Calculated properties

Compound & Case & Method & Remark & Thermodynamically stable charge state with Fermi level at the valence band edge of β-Ga2O3 [e] & Stable charge with the Fermi level at the CBM of β-Ga2O3 [e] \\
\hline
V_O near the a-Al2O3/β-Ga2O3(-201) interface & site with 3 Ga nearest neighbours, 1.1 Å into β-Ga2O3 from interface 1 & hybrid DFT (HSE06) & one site in one model; shallow levels aren't counted & 2 & 0.00 \\